| formula | method | remark | reaction energy (each species adsorbed separately) [eV] |
|---|---|---|---|
| CH2CH(CH)O* → CHCH(CH)O* + H* on Ir(100) | r2SCAN+rVV10//rev-vdW-DF2 | not checked against measurements | -0.06 |